Calculated properties

1. wurtzite zinc(II) oxide [P6₃mc], Ge atom occupying a Zn lattice site (GeZn), at the chemical-potential limit giving the lowest formation energy, Δμ(Ge) = 0 eV, Δμ(Zn) = -0.42 eV (elemental references): r2SCAN with HSE06 band edges + a hydrogenic model with r2SCAN's band mass (remark: not checked against measurements) formation energy at the VBM for charge state +1 -1.67 eV, formation energy at the VBM for charge state 0 0.84 eV
2. A-lanthanum(III) oxide, Ti atom occupying a La lattice site (TiLa), at the chemical-potential limit giving the lowest formation energy, Δμ(Ti) = -0.27 eV, Δμ(La) = -1.02 eV (elemental references): r2SCAN with HSE06 band edges (remark: not checked against measurements) formation energy at the VBM for charge state +1 -2.67 eV, formation energy at the VBM for charge state 0 1.57 eV, formation energy at the VBM for charge state -1 6.16 eV, formation energy at the VBM for charge state -2 10.97 eV, formation energy at the VBM for charge state -3 16.12 eV, formation energy for EF in the middle of the band gap -0.03 eV
3. rhombohedral barium titanium oxide [R3m], B atom occupying an O lattice site (BO), at the chemical-potential limit giving the lowest formation energy, Δμ(B) = -0.75 eV, Δμ(O) = -4.62 eV (elemental references): r2SCAN with HSE06 band edges (remark: a lower state may be missing; not checked against measurements) formation energy at the VBM for charge state +1 1.09 eV
4. zinc-blende gallium(III) arsenide, C atom occupying an As lattice site (CAs), at the chemical-potential limit giving the lowest formation energy, Δμ(C) = 0 eV, Δμ(As) = -0.9 eV (elemental references): r2SCAN with HSE06 band edges + a hydrogenic model with r2SCAN's band mass (remark: not checked against measurements) formation energy at the VBM for charge state 0 2.18 eV
5. β-Ga2O3 [C2/m], Mo on Ga's site, on the 4i site with 4 O neighbours at a mean 1.85 Å, in the growth that favours it most, with chemical potentials relative to the elements of -0.08 eV for Mo and -0.52 eV for Ga: r2SCAN with HSE06 band edges (remark: not checked against measurements) formation energy at the VBM for charge state +2 -4.18 eV, formation energy at the VBM for charge state +1 -1.42 eV, formation energy for EF in the middle of the band gap 0.01 eV
6. 3C-carborundum [F4̄3m], I atom occupying a C lattice site (IC), at the chemical-potential limit giving the lowest formation energy, Δμ(I) = -1.06 eV, Δμ(C) = -0.59 eV (elemental references): r2SCAN with HSE06 band edges + a hydrogenic model with r2SCAN's band mass (remark: not converged with the cell's size; not checked against measurements) formation energy at the VBM for charge state 0 10.27 eV
7. silicon carbodiimide nitride (Si₂CN₄) [Aea2], As interstitial (Asᵢ), optimal growth conditions for doping, As at 0 eV on a chemical-potential scale where the pure element is 0: r2SCAN with HSE06 band edges (remark: a lower state may be missing; an unsure finite-size correction; not checked against measurements) formation energy at the VBM for charge state +3 -0.44 eV, formation energy at the VBM for charge state +2 0.24 eV, formation energy at the VBM for charge state -3 16.10 eV
8. bixbyite indium sesquioxide, Cl atom occupying an O lattice site (ClO), at the chemical-potential limit giving the lowest formation energy, Δμ(Cl) = -1.86 eV, Δμ(O) = -3.01 eV (elemental references): r2SCAN with HSE06 band edges + a hydrogenic model with r2SCAN's band mass (remark: not converged with the cell's size; not checked against measurements) formation energy at the VBM for charge state 0 1.43 eV
9. tetragonal lead titanium oxide, P atom occupying an O lattice site (PO), Wyckoff 1b site with 1 Ti neighbours, mean distance 1.76 Å, under the most favourable growth conditions, Δμ_P = -2.64 eV and Δμ_O = -2.69 eV relative to the elemental phases: r2SCAN with HSE06 band edges (remark: an unsure finite-size correction; not checked against measurements) formation energy at the VBM for charge state +5 -2.04 eV
10. ceria (CeO2) [Fm-3m], interstitial N, in the growth that favours it most, with chemical potentials relative to the elements of -1.03 eV for N: r2SCAN with HSE06 band edges (remark: a lower state may be missing; not checked against measurements) formation energy at the VBM for charge state -3 14.58 eV, formation energy for EF in the middle of the band gap 4.70 eV
11. zinc-blende cadmium(II) sulfide [F4̄3m], B atom occupying a S lattice site (BS), at the chemical-potential limit giving the lowest formation energy, Δμ(B) = -0.1 eV, Δμ(S) = -1.61 eV (elemental references): r2SCAN with HSE06 band edges (remark: not checked against measurements) formation energy at the VBM for charge state +3 -0.16 eV, formation energy at the VBM for charge state +2 1.48 eV, formation energy at the VBM for charge state +1 2.50 eV, formation energy at the VBM for charge state 0 4.44 eV, formation energy at the VBM for charge state -1 5.99 eV, formation energy at the VBM for charge state -2 8.32 eV
12. 2H-molybdenum(IV) selenide [P6₃/mmc], In atom occupying a Mo lattice site (InMo), at the chemical-potential limit giving the lowest formation energy, Δμ(In) = -1.68 eV, Δμ(Mo) = -2.27 eV (elemental references): r2SCAN+rVV10 with HSE06 band edges (remark: not checked against measurements) formation energy at the VBM for charge state 0 3.65 eV, formation energy at the VBM for charge state -1 4.17 eV, formation energy at the VBM for charge state -2 5.28 eV, formation energy at the VBM for charge state -3 6.68 eV, formation energy for EF in the middle of the band gap 3.48 eV
13. zinc-blende aluminium arsenide [F4̄3m], C atom occupying an As lattice site (CAs), at the chemical-potential limit giving the lowest formation energy, Δμ(C) = 0 eV, Δμ(As) = -0.87 eV (elemental references): r2SCAN with HSE06 band edges + a hydrogenic model with r2SCAN's band mass (remark: not checked against measurements) formation energy at the VBM for charge state 0 2.09 eV
14. alpha-calcium difluoride, N interstitial (Nᵢ), Δμi = 0 for all elements, relative to the elemental phases: DFT-HSE06 (remark: a lower state may be missing; not checked against measurements) formation energy at the VBM for charge state -1 12.07 eV, formation energy at the VBM for charge state -2 18.32 eV
15. zinc-blende aluminium antimonide, B interstitial (Bᵢ), Δμi = 0 for all elements, relative to the elemental phases: DFT-HSE06 (remark: a lower state may be missing; not checked against measurements) formation energy at the VBM for charge state -1 5.33 eV
16. diamond-cubic Ge [Fd-3m], interstitial Pd, in the growth that favours it most, with chemical potentials relative to the elements of -0.84 eV for Pd: r2SCAN with HSE06 band edges (remark: an unsure finite-size correction; a lower state may be missing; not checked against measurements) formation energy at the VBM for charge state 0 2.02 eV, formation energy for EF in the middle of the band gap 2.02 eV
17. 2H-molybdenum(IV) sulfide, Sn atom occupying a S lattice site (SnS), at the chemical-potential limit giving the lowest formation energy, Δμ(Sn) = 0 eV, Δμ(S) = -1.49 eV (elemental references): r2SCAN+rVV10 with HSE06 band edges (remark: not converged with the cell's size; the defect may not keep this charge in a larger cell; not checked against measurements) formation energy at the VBM for charge state +2 1.73 eV
18. ZrO2 [Pca21], Rh on Zr's site, in the growth that favours it most, with chemical potentials relative to the elements of -0.32 eV for Rh and -8.63 eV for Zr: r2SCAN with HSE06 band edges (remark: not checked against measurements) formation energy at the VBM for charge state +3 -0.68 eV, formation energy at the VBM for charge state +2 -0.54 eV, formation energy at the VBM for charge state +1 0.25 eV, formation energy at the VBM for charge state 0 1.65 eV, formation energy at the VBM for charge state -1 3.76 eV, formation energy at the VBM for charge state -2 7.36 eV
19. ordered Sc₀.₁₂₅Al₀.₈₇₅N [Cm], Mg atom occupying an Al lattice site (MgAl), ordered alloy, lattice site 2a, coordination shell N ×4 at avg. 1.91 Å, best-case growth for forming this defect, Δμ(Mg) = -0.85 eV, Δμ(Al) = -2.23 eV w.r.t. the pure elements: r2SCAN with HSE06 band edges + a polaron self-interaction correction (remark: the host itself is unstable; the chemical potentials are unsure; not checked against measurements) formation energy at the VBM for charge state 0 1.84 eV
20. YAl₃N₄ [Cm], Ru interstitial (Ruᵢ), alloy with ordered site occupancies, growth conditions best suited to forming the defect, μ_Ru − μ_Ru(elemental) = 0 eV: r2SCAN with HSE06 band edges (remark: a lower state may be missing; the guest may have taken a host atom's site; not checked against measurements) formation energy at the VBM for charge state +2 -0.40 eV, formation energy for EF in the middle of the band gap 3.31 eV
21. HfZrO4 [P-1], Sb on Hf's site, an ordered alloy, in the growth that favours it most, with chemical potentials relative to the elements of -0.57 eV for Sb and -7.48 eV for Hf: r2SCAN with HSE06 band edges (remark: not checked against measurements) formation energy at the VBM for charge state +1 -2.07 eV, formation energy at the VBM for charge state 0 1.30 eV, formation energy at the VBM for charge state -1 4.20 eV, formation energy for EF in the middle of the band gap 0.62 eV
22. α-germanium monotelluride [R3m], As atom occupying a Te lattice site (AsTe), at the chemical-potential limit giving the lowest formation energy, Δμ(As) = -0.07 eV, Δμ(Te) = -0.04 eV (elemental references): r2SCAN+rVV10 with HSE06 band edges (remark: not checked against measurements) formation energy at the VBM for charge state -1 0.57 eV, formation energy for EF in the middle of the band gap 0.21 eV
23. diamond cubic elemental silicon [Fd3̄m], Cl substitutional (ClSi), at the chemical-potential limit giving the lowest formation energy, Δμ(Cl) = -1.8 eV, Δμ(Si) = 0 eV (elemental references): r2SCAN with HSE06 band edges (remark: not checked against measurements) formation energy at the VBM for charge state +2 3.51 eV, formation energy at the VBM for charge state +1 3.71 eV, formation energy at the VBM for charge state 0 4.51 eV, formation energy at the VBM for charge state -2 7.30 eV, formation energy for EF in the middle of the band gap 4.29 eV
24. IGZO (ZnInGaO₄) [R3m], La atom occupying a Zn lattice site (LaZn), at the chemical-potential limit giving the lowest formation energy, Δμ(La) = -4.94 eV, Δμ(Zn) = -0.21 eV (elemental references): r2SCAN with HSE06 band edges + a hydrogenic model with r2SCAN's band mass (remark: not checked against measurements) formation energy at the VBM for charge state 0 1.74 eV
25. zinc-blende GeSi [F-43m], interstitial Ag, in the growth that favours it most, with chemical potentials relative to the elements of 0 eV for Ag: r2SCAN with HSE06 band edges + a hydrogenic model with r2SCAN's band mass (remark: a lower state may be missing; not checked against measurements) formation energy at the VBM for charge state 0 3.02 eV
26. cubic strontium titanium oxide, Mg interstitial (Mgᵢ), optimal growth conditions for doping, Mg at -0.56 eV on a chemical-potential scale where the pure element is 0: r2SCAN with HSE06 band edges + a hydrogenic model with r2SCAN's band mass (remark: a lower state may be missing; not checked against measurements) formation energy at the VBM for charge state +1 0.36 eV, formation energy at the VBM for charge state 0 3.69 eV
27. sinoite (disilicon dinitride oxide), Sn atom occupying a Si lattice site (SnSi), at the chemical-potential limit giving the lowest formation energy, Δμ(Sn) = 0 eV, Δμ(Si) = -1.69 eV (elemental references): r2SCAN with HSE06 band edges (remark: not converged with the cell's size; an unsure finite-size correction; not checked against measurements) formation energy at the VBM for charge state -3 19.18 eV, formation energy at the VBM for charge state -4 25.87 eV
28. bixbyite dysprosium(III) oxide, W interstitial (Wᵢ), optimal growth conditions for doping, W at 0 eV on a chemical-potential scale where the pure element is 0: r2SCAN with HSE06 band edges (remark: a lower state may be missing; the guest's 4f shell is frozen; not checked against measurements) formation energy at the VBM for charge state +2 -0.90 eV, formation energy at the VBM for charge state +1 2.47 eV, formation energy at the VBM for charge state 0 6.71 eV
29. CuAu-ordered Ga₀.₅Al₀.₅As, Mg interstitial (Mgᵢ), ordered alloy, chemical potentials referenced to the elemental phases: DFT-HSE06 (remark: a lower state may be missing; the guest may have taken a host atom's site; not checked against measurements) formation energy at the VBM for charge state 0 1.85 eV
30. zinc-blende gallium(III) antimonide, Ta interstitial (Taᵢ), optimal growth conditions for doping, Ta at -0.41 eV on a chemical-potential scale where the pure element is 0: r2SCAN+rVV10 with HSE06 band edges (remark: an unsure finite-size correction; a lower state may be missing; the defect may not keep this charge in a larger cell; not checked against measurements) formation energy at the VBM for charge state +3 3.55 eV
31. zinc-blende gallium(III) phosphide, Zr atom occupying a Ga lattice site (ZrGa), at the chemical-potential limit giving the lowest formation energy, Δμ(Zr) = -2.99 eV, Δμ(Ga) = -0.91 eV (elemental references): r2SCAN with HSE06 band edges (remark: not checked against measurements) formation energy at the VBM for charge state +1 1.58 eV, formation energy at the VBM for charge state 0 2.91 eV, formation energy at the VBM for charge state -1 4.83 eV, formation energy for EF in the middle of the band gap 2.71 eV
32. magnesium aluminum oxide spinel, B atom occupying an Al lattice site (BAl), at the chemical-potential limit giving the lowest formation energy, Δμ(B) = -5.1 eV, Δμ(Al) = -6.71 eV (elemental references): r2SCAN with HSE06 band edges + a polaron self-interaction correction (remark: not checked against measurements) formation energy at the VBM for charge state +1 0.83 eV